{"formula": "Si: silicon with 2 B added and 1 Si removed, structure 145a96", "xc": "PBEsol", "energy relative to the starting structure [eV]": 0.26}
{"formula": "MgO: MgO with 1 B, 1 C and 1 H added, and 1 O removed, in charge state +2, structure c56a12", "xc": "r²SCAN", "energy relative to the starting structure [eV]": -2.21}
{"formula": "SiO2: α-quartz with 1 N and 2 H added, and 1 O removed, structure f7ede6", "xc": "PBEsol", "energy relative to the starting structure [eV]": -0.48}
{"formula": "HfO2: monoclinic HfO2 with 1 C and 4 H added, in charge state +2, structure ecf556", "xc": "PBEsol", "energy relative to the starting structure [eV]": 0.60}
{"formula": "Ge: germanium with 1 B and 1 N added, and 3 Ge removed, in charge state −1, structure 2a10d7", "xc": "PBEsol", "energy relative to the starting structure [eV]": -0.39}
{"formula": "GaAs: GaAs with 1 Te added and 3 As removed, in charge state −1, structure 2cadcc", "xc": "PBEsol", "energy relative to the starting structure [eV]": 0.06}
{"formula": "TiN: the TiN(001) surface with 1 N, 1 O and 2 H added, structure 305dfd", "xc": "PBEsol", "energy relative to the starting structure [eV]": 1.06}
{"formula": "−2 charge state of defect configuration 107934 in GaN (1 Si added, 2 Ga removed)", "xc": "r²SCAN", "energy relative to the starting structure [eV]": -0.65}
{"formula": "ZrO2: monoclinic ZrO2 with 2 Cl and 1 F added, and 2 O removed, in charge state +1, structure b1a98b", "xc": "PBEsol", "energy relative to the starting structure [eV]": -1.85}
{"formula": "Al2O3: α-Al2O3 with 1 C, 1 N and 1 H added, and 1 Al removed, in charge state −1, structure c297f9", "xc": "PBEsol", "energy relative to the starting structure [eV]": -8.42}